{"formula": "Sm5Si3C", "sg": "P63/mcm, no. 193", "xc": "r2SCAN", "mean interband ε2 from 800 to 2500 nm": 22}